{"formula": "SnAg2Sc2", "sg": "P4/mbm", "xc": "PBE", "enthalpy of formation [eV/atom]": -0.4}
{"formula": "Au2Hf", "sg": "I4/mmm", "xc": "LAK", "DOS near E_F (about ±0.2 eV) [states/eV per atom]": 0.502, "average v_F [10⁵ m/s]": 3.612}